Computed values

With HSE06+D3, we obtain for rhombohedral Bi10Se3 (R-3m) an enthalpy of formation of -0.15 eV/atom.
With r2SCAN+U, we obtain for RbFeMo2O8 (P-3m1) an enthalpy of formation of -1.98 eV/atom.
Calculations on CoNi3Si4 (P21/m) with r2SCAN-L yield an enthalpy of formation of -0.41 eV/atom.
With r2SCAN+rVV10, we obtain for AuInSe2 (I-42m) an enthalpy of formation of -0.43 eV/atom.
With DFT-r2SCAN, we obtain for rock-salt HoTe (Fm-3m) an enthalpy of formation of -1.47 eV/atom.
With DFT-r2SCAN, we obtain for orthorhombic CaCTeO5 (Pbca) an enthalpy of formation of -1.93 eV/atom.
Calculations on monoclinic LiH2SeI (P21) with optB86b-vdW yield an enthalpy of formation of -0.47 eV/atom.
Calculations on Ga5Ho3O12 garnet with DFT-r2SCAN yield an enthalpy of formation of -2.85 eV/atom.